At the r2SCAN level, CuMg2GaS4 in I-42m shows a K0 of 70 GPa.
According to r2SCAN, Ca3LaNiTi2N6 in I4mm has a K0 of 124 GPa.
According to r2SCAN+U, Mn3Ti2TcO9 in P3c1 has a K0 of 187 GPa.
According to r2SCAN, Ba3Gd4O9 in R32 has a K0 of 106 GPa.